Simulation summary

Compound, Space group, Theory, Calculated E_gap [eV]
HgMg4S5, I-4, PBEsol+D3, 2.44